Crystal, Case, Functional, Remark, Thermochemical threshold energy at 0 K [eV]
formation of the SiHF2⁺/Cl⁻ ion pair in electron collisions with free SiHF2Cl molecules, -, r²SCAN-D4//ωB97X-D3(BJ), not checked against measurements, 9.88
gas-phase ion-pair formation e⁻ + GaMe2(NCO) → GaMe2⁺ + NCO⁻ + e⁻, -, PBE0-D3(BJ)//ωB97X-D3(BJ), not checked against measurements, 7.12
HfF2(NH3) + F⁻ channel of DEA to gaseous HfF3(NH3), -, r²SCAN-D4//ωB97X-D3(BJ), not checked against measurements; the spin-orbit correction may lower a closed shell slightly too much, 3.60
gas-phase dissociative electron attachment e⁻ + GaMe3(AsH3) → GaMe2(AsH3) + CH3⁻, -, B2GP-PLYP-D3(BJ)//ωB97X-D3(BJ), not checked against measurements, 3.27
RuF(CO) + F⁻ channel of DEA to gaseous RuF2(CO), -, CCSD(T)//ωB97X-D3(BJ), not checked against measurements, 0.87
the gas-phase dissociative electron attachment e⁻ + Bi(vinyl)3 → Bi(vinyl)2⁻ + C2H3, -, PBE0-D3(BJ)//ωB97X-D3(BJ), not checked against measurements, 1.08
SiClI + F⁻ channel of DEA to gaseous SiFClI, -, B2GP-PLYP-D3(BJ)//ωB97X-D3(BJ), not checked against measurements, 1.33
gas-phase DEA pathway from Ga(SiH3)2 to the fragment anion SiH3⁻ and its neutral counterpart Ga(SiH3), -, CCSD(T)//ωB97X-D3(BJ), not checked against measurements, 0.04
electron-induced heterolytic cleavage of gas-phase SeO into the Se cation and the O anion, -, B2GP-PLYP-D3(BJ)//ωB97X-D3(BJ), not checked against measurements, 12.60
SnBr2⁺ formation from gas-phase SnOBr2 (e⁻ + SnOBr2 → SnBr2⁺ + O + 2e⁻), -, r²SCAN-D4//ωB97X-D3(BJ), not checked against measurements, 11.91
the gas-phase dissociative electron attachment e⁻ + Te(vinyl)2 → Te(vinyl) + C2H3⁻, -, PBE0-D3(BJ)//ωB97X-D3(BJ), not checked against measurements, 2.06
electron-induced ionization and fragmentation of an isolated Ni(OAc) molecule into atomic nickel and a rearranged OAc⁺ ion (2 outgoing electrons), -, CCSD(T)//ωB97X-D3(BJ), not checked against measurements, 11.93
the gas-phase dissociative ionization e⁻ + InMe2(acac) → InMe2 + acac⁺ (rearranged) + 2 e⁻, acac: acetylacetonato, B2GP-PLYP-D3(BJ)//ωB97X-D3(BJ), not checked against measurements, 12.55
gas-phase dissociative electron attachment e⁻ + AlH2(nBu) → AlH2 + nBu⁻, -, CCSD(T)//ωB97X-D3(BJ), not checked against measurements, 3.32
the gas-phase dissociative ionization e⁻ + RuI → Ru⁺ + I + 2 e⁻, -, PBE0-D3(BJ)//ωB97X-D3(BJ), "not checked against measurements; includes a large, rough spin-orbit shift; an atom's spin-orbit lowering may be too small", 9.89
gas-phase DEA pathway from GaF2(OH) to the fragment anion OH⁻ and its neutral counterpart GaF2, -, CCSD(T)//ωB97X-D3(BJ), not checked against measurements, 2.58
gas-phase dissociative ionization e⁻ + HfI(NMe2)3 → Hf(NMe2)3 + I⁺ + 2 e⁻, -, PBE0-D3(BJ)//ωB97X-D3(BJ), "not checked against measurements; includes a large, rough spin-orbit shift", 14.62
PBr2⁺ formation from gas-phase PBr3 (e⁻ + PBr3 → PBr2⁺ + Br + 2e⁻), -, ωB97M-V//ωB97X-D3(BJ), not checked against measurements, 10.90
the gas-phase ion-pair formation e⁻ + SbEt3 → SbEt2⁻ + C2H5⁺ + e⁻, -, B2GP-PLYP-D3(BJ)//ωB97X-D3(BJ), not checked against measurements, 9.47
the gas-phase dissociative ionization e⁻ + PtCl2(CO) → PtCl(CO)⁺ + Cl + 2 e⁻, -, r²SCAN-D4//ωB97X-D3(BJ), not checked against measurements, 12.61
dissociative ionization of gaseous HfCl2(OH) to HfCl2⁺ + OH + 2e⁻ by electron impact, -, CCSD(T)//ωB97X-D3(BJ), not checked against measurements, 13.27
the gas-phase ion-pair formation e⁻ + RhF(CO)2 → Rh(CO)2⁺ + F⁻ + e⁻, -, CCSD(T)//ωB97X-D3(BJ), not checked against measurements; a ground state's spin is unsure, 8.93
the gas-phase ion-pair formation e⁻ + Si(iPr)Cl3 → Si(iPr)Cl2⁺ + Cl⁻ + e⁻, -, r²SCAN-D4//ωB97X-D3(BJ), not checked against measurements, 8.29
gas-phase dissociative electron attachment e⁻ + Hf(iPr)Cl3 → HfCl3⁻ + iPr, -, PBE0-D3(BJ)//ωB97X-D3(BJ), not checked against measurements, 1.73